DFT results

1. (11-20) LuLi2KSb2 surface [P-3m1, #164], 11.5 Å film: PET-OMAD-S (machine-learned potential) surface energy 0.52 J/m²
2. (11-20) CaAl2Si2-type Mg2BaAs2 surface, 13.4 Å film: HSE surface energy 0.71 J/m²
3. (10-11) NiIr4 surface [R-3m, #166], 7.0 Å film: r2SCAN+rVV10 surface energy 3.42 J/m²
4. (1 0 0) Al8Mo3 surface [C2/m, #12], 9.0 Å film: LDA (remark: doubtful: it includes the strain energy of another functional's geometry) surface energy 2.47 J/m²
5. (0 1 0) AlCu2Ba surface [Pmmn, #59], 3.5 Å film: PET-MAD-S 1.6 (machine-learned potential) surface energy 1.07 J/m²
6. CoPS [P21/c], (010) surface, 5.3 Å film: PET-OMat-S (machine-learned potential) surface energy 1.14 J/m²
7. (1 0 0) Zn2Ag3Mg3 surface [Immm, #71], 6.7 Å film: GGA-PBEsol surface energy 1.10 J/m²
8. (1 0 1) Sn2Rh2Sr surface [I4/mmm, #139], 12.3 Å film: r²SCAN surface energy 1.20 J/m²